Calculated properties

r2SCAN gives the neutral F_i defect in nickel monoxide (R-3m) (28-site supercell, μ_Ni at the Ni-rich limit) (remark: doubtful: it includes the strain energy of another functional's geometry) a ΔEf of 3.15 eV.
PBE+D3(BJ) gives the neutral Te_S defect (site 1 of 2) in Ga4TeSeS2 (P3m1) (32-site supercell, all Δμ = 0 relative to the elemental phases) a ΔEf of 0.85 eV.
PBE gives the neutral Va_O defect (site 4 of 5) in ordered Mg0.4Zn0.6O (R3m) (30-site supercell, all Δμ = 0 relative to the elemental phases) a ΔEf of 4.21 eV.
PBE gives a neutral Si-on-Ge antisite in Ge3Si3N8 (P-6) (42-atom cell, from the pure elements) (remark: doubtful: it includes the strain energy of another functional's geometry) a ΔEf of -2.83 eV.